Q: What does CCSD(T)//ωB97X-D3(BJ) give for neutral loss of CO on electron ionization of gas-phase RuH₂(CO)₂ (giving rearranged RuH₂(CO)⁺ + 2e⁻) (remark: not checked against measurements; a ground state's spin is unsure)?
A: The thermochemical reaction threshold ΔE(0 K) is 9.92 eV.

Q: What does r2SCAN + harmonic transition-state theory give for regular gallium-oxygen bond near the interface of amorphous HfO₂ on amorphous InGaZnO₄ (1.4 Å into the amorphous InGaZnO4 from interface 1, total charge 0, reaction: among the atoms of Ga-O + H2, a step that breaks Ga-H, Ga-H and O-H and forms Ga-H, Ga-H and O-H) (remark: one path at one site in one model; a more direct path may be much lower; only H's modes are counted; no tunnelling; not checked against measurements)?
A: The deuterium kinetic isotope effect (kH/kD) on the forward rate constant at 125 °C is 2.0, the deuterium kinetic isotope effect (kH/kD) on the forward rate constant at 400 °C is 1.6, the deuterium kinetic isotope effect (kH/kD) for the backward reaction at 125 °C is 2.4 and the deuterium kinetic isotope effect (kH/kD) for the backward reaction at 400 °C is 1.8.

Q: What does CCSD(T)//ωB97X-D3(BJ) give for gaseous BMe(NH3) (name: ammine(methyl)boron) (remark: not checked against measurements)?
A: The vertical ionization potential is 6.36 eV and the first adiabatic ionization energy is 5.93 eV.

Q: What does r2SCAN ΔSCF on r2SCAN+rVV10 geometries give for an F atom (bonded to Xe) of intact adsorbed XeF2 on surface-hydroxylated m-HfO₂(1̄11) (2.3 OH_t and 2.3 OH_br per nm²) (coverage 0.76 per nm²) (remark: its lab check passed, but had no case like this; at best metastable, as a reacted form is lower; less sure, as electrons probably drifted into a level that the hole pulls down)?
A: The F 1s BE (vs. E_vac of the adsorbate-free surface, one-point calibration to experiment) is 690.26 eV.

Task: estimate the transition-state theory on r2SCAN+rVV10 result for HfCl4 adsorbed on a full inhibitor layer of butanethiol (bound by BuSH → C4H9S* + H*; 4.4 per nm²) on clean NiSi(010) facet (space group No. 62 in the Pnma setting, shortest lattice vector b) (1.13 nm² cell) (remark: not checked against measurements; the slab has a lower form; with estimated vibrations).
Answer: Arrhenius activation energy for molecular desorption (250 °C) 0.51 eV, log10 of the desorption prefactor of the molecularly adsorbed species in s⁻¹ at 250 °C 16.5, log10 of the first-order rate constant for molecular desorption in s⁻¹ at 150 °C 10.4, log10 of the first-order rate constant for molecular desorption in s⁻¹ at 250 °C 11.6 and log10 of the first-order rate constant for molecular desorption in s⁻¹ at 350 °C 12.3

Q: What does r²SCAN give for the (101̄1) twin boundary of MoP with the WC structure (remark: not checked against measurements)?
A: The GB energy is 0.954 J/m2 and the interface excess volume per area is 0.06 Å.

Q: What does r²SCAN give for gold impurity at the CSL Σ9 (221)[11̄0] symmetric tilt boundary in fcc copper (substituting on the most open Cu site, one solute atom per 0.77 nm²) (remark: this method missed its lab check)?
A: The segregation energy relative to a substitutional site in bulk Cu (negative = favorable segregation) is -0.16 eV.

Q: What does rev-vdW-DF2 give for the B_Zr defect 1.1 Å beneath the Si-terminated (021) surface of ZrSi₂ (axes c < a < b, B relaxes off the site) (remark: metastable, as a structure with a displaced host atom lies over 1 eV lower)?
A: The vertical offset of B above the highest atoms of the clean substrate is 0.11 Å, the off-centre displacement of the boron atom is 2.05 Å, the nearest B–Si separation is 1.90 Å, the partial charge on B from Bader analysis is -1.38 e and the maximum host-atom displacement Δr_max is 0.29 Å.

Q: What does RPBE give for the Σ17(410)[001] STGB in bcc Mo (remark: not checked against measurements)?
A: The separation work is 4.02 J/m2.

Q: What does PBE0-D3(BJ) on r2SCAN+rVV10 geometries give for the reaction Si-C + NH3 → Si-NH2 + H-C of one molecule with one Si-C bond in hydrogenated amorphous silicon carbonitride (SiCN:H) with 21% H (modelled as Si46N32C26H28) (at the bond with the lowest transition state found) (remark: barely checked against measurements; the glass is a bond-switching model; this glass's gap and easiest reactions may be those of defects; probably about 0.2 eV too low, to judge by coupled cluster on molecules)?
A: The E_act with respect to the molecule's most favorable state next to the bond is 0.54 eV.

Q: What does ωB97M-V//ωB97X-D3(BJ) give for the gas-phase dissociation HfCp2(OH)⁺ → HfCp(OH)⁺ + Cp (remark: not checked against measurements)?
A: The D(0 K) is 4.97 eV.

Q: What does r2SCAN+rVV10 give for a Pca2_1 ZrO₂ (001) slab in vacuum (6 cation layers) (polar axis c, 1×2 cell, with 2 × (OH⁻ added on the positive face and H⁺ added on the negative face), doped with 1 Sr for Zr and 1 O vacancy per 53 Å² cell, dopants in the middle layers) (remark: not checked against measurements)?
A: The dopant solution energy (rocksalt SrO consumed, monoclinic ZrO₂ formed) is 0.189 eV per Sr.

Task: estimate the LC-ωPBE-D3(BJ)/SMD//B3LYP-D4 result for the breaking of the Ga-As bond in a cluster model of GaAs, GaCl₂(H₂O)-AsH₂, on reaction with H₃PO₄ in the aqueous phase (3 further explicit waters, etchant at 1 mol/L, a path on which the metal first binds the new group) (remark: this method missed its lab check; the change with temperature is unreliable; the metal has fewer neighbors than in many solids, so may react far more easily than its film; the metal may hold too few waters; ωB97M-V's barriers on metals are below measured ones).
Answer: log10 of the pseudo-first-order Eyring rate constant per bond in s⁻¹ at 80 °C and 1 mol/L etchant 5.1 and log10 of the pseudo-first-order Eyring rate constant per bond in s⁻¹ at 160 °C and 1 mol/L etchant 4.6

Task: estimate the r2SCAN+rVV10//rev-vdW-DF2 result for CH3N adsorbed on Si-terminated tetragonal WSi2(112) (remark: the same calculation in rev-vdW-DF2 missed its lab check).
Answer: energy of formation from CH₄(g), NH₃(g) and H₂(g) 0.36 eV

Task: estimate the rev-vdW-DF2 result for the surface reaction CHCHCHCHCCHC(ads) + O(ads) → CCHCHCHCCHC(ads) + OH(ads) on Rh(111).
Answer: stretched C-H bond length in the TS geometry (bond breaking) 1.41 Å, H-O bond length in the transition state (forming bond) 1.28 Å, modulus of the imaginary harmonic frequency of the transition structure on a rigid slab 1699 cm⁻¹, q_Bader(ads) at the TS -1.36 e and ZPE correction to the forward barrier -0.15 eV

Q: What does ωB97M-V//r2SCAN+rVV10 give for the reaction C3H9OSi* + H2 → C3H10OSi + H* at a full inhibitor layer of (dimethylamino)trimethylsilane (bound by SiMe3(NMe2) + H* → SiC3H9* + C2H7N; 3.4 per nm²) on OH-terminated amorphous TiO₂ (4.1 OH nm⁻²) (1.46 nm² cell) (remark: r2SCAN+rVV10 missed its lab check on layers' densities and losses; one patch of a glass that a learned potential made)?
A: The reaction barrier from the adsorbed state is 1.82 eV, the energy of the transition state with respect to the separated reactants is 1.69 eV, the ΔE, separated reactants → adsorbed products is 1.49 eV, the energy of the separated products relative to the separated reactants is 2.05 eV and the reaction energy for desorption of the gaseous product is 0.56 eV.

Q: What does ωB97M-V//ωB97X-D3(BJ) give for gaseous HfCl3(OSiMe3) (name: trichloro(trimethylsiloxo)hafnium)?
A: The hafnium 5d content of the orbital containing the added electron in the relaxed negative ion is 59 %, the hafnium 6s content of the orbital containing the added electron in the relaxed negative ion is 24 %, the chlorine 3p content of the orbital containing the added electron in the relaxed negative ion is 7 %, the fraction of the relaxed anion's excess-electron orbital outside the occupied free-atom shells is 8 % and the root-mean-square (RMS) radius of the orbital occupied by the extra electron in the geometry-optimized anion is 1.8 Å.

Task: estimate the GGA-PBEsol result for Co impurity diffusion in bulk bcc-Nb (remark: the same calculation in r2SCAN missed its lab check).
Answer: migration barrier of the Co interstitial or interstitialcy 0.05 eV

Task: estimate the HSE06 on r2SCAN geometries result for an O atom (bonded to 2 In and 1 Ga at 1.84 to 2.38 Å) in amorphous InGaO_x (In/Ga = 3/1) (defect-free, quenched sample 1) (remark: such values missed their lab check; a learned potential made the glass).
Answer: ¹⁷O C_Q 5.42 MHz

Q: What does ωB97M-V//ωB97X-D3(BJ) give for the gas-phase dissociation SnCl2(OH)2⁻ → SnCl(OH)2 + Cl⁻ (remark: not checked against measurements)?
A: The D(0 K) is 2.08 eV.

Q: What does transition-state theory on ωB97M-V//r2SCAN+rVV10 with a CCSD(T) cluster correction give for the reaction Ge2H6(g) + H* → GeH3* + GeH4(g) (exchange with a surface group; the two bonds swap partners) at a surface Si atom on H-covered Si(001)-2×1, strained by −3.0% in its plane (2.22 nm² cell) (remark: not checked against measurements; a lower path may exist)?
A: The log10 of the reaction rate per free site in s⁻¹ from the gas at 1 Torr and 400 °C is -17.8, the log10 of the reaction rate per free site in s⁻¹ from the gas at 1 Torr and 600 °C is -13.0, the log10 of the reaction rate per free site in s⁻¹ from the gas at 1 Torr and 800 °C is -10.0, the log10 of the reaction rate per free site in s⁻¹ from the gas at 1 Torr and 1000 °C is -7.8, the log₁₀ of the first-order rate constant for reaction from the adsorbed state, in s⁻¹, at 400 °C is -9.6 and the log₁₀ of the first-order rate constant for reaction from the adsorbed state, in s⁻¹, at 600 °C is -4.3.

Q: What does r2SCAN+rVV10 give for clean C54-TiSi₂(001) with adsorbed N₂O (coverage 0.64 per nm², intact) (remark: the thin slab distorts; the surface is metastable, as it has a lower form; at best metastable, as a reacted form is lower in r2SCAN+rVV10)?
A: The energy cost of deforming the surface to its adsorbed geometry is 0.76 eV, the deformation energy of the adsorbate is 5.04 eV, the E_int between the deformed adsorbate and surface is -8.69 eV, the nonlocal dispersion contribution to the adsorption energy is -0.24 eV, the ΔZPE of adsorption is 0.00 eV and the ω_max of the adsorbate (harmonic) is 1024 cm⁻¹.

Q: What does r²SCAN give for a Ga atom (neighbours O at 1.83, 1.84, 1.85 and 1.89 Å; nearest metal Zn at 2.98 Å; 4.67 Å from the defect) at an O vacancy (charge +1; the missing O was bonded to 1 Ga and 2 Zn; nearest metals Ga at 1.7 Å, Zn at 2.0 Å, Zn at 2.1 Å, Zn at 2.9 Å and Zn at 3.8 Å) in amorphous GaZnO_x (Ga/Zn = 1/1) (remark: not checked against measurements; a learned potential made the glass; this method's Ga and In couplings were 30 to 70% too small in two measured radicals; the isotropic part lacks core polarization; this form is never the stable one in HSE06)?
A: The ⁶⁹Ga isotropic hyperfine coupling constant is 39.3 MHz, the smallest-magnitude principal component of the ⁶⁹Ga HFC tensor is 36.9 MHz, the intermediate-magnitude principal component of the gallium-69 hyperfine interaction is 37.3 MHz and the ⁶⁹Ga hyperfine coupling Azz (largest-magnitude principal value) is 43.9 MHz.

Task: estimate the optB88-vdW//rev-vdW-DF2 result for the reaction cyclo[CH(SiH2)CHCHCHCH]* → (Cp)* + SiH2* on Co/Si-terminated CoSi(100) (remark: the same calculation in rev-vdW-DF2 missed its lab check).
Answer: reaction barrier measured from the adsorbed reactant 0.79 eV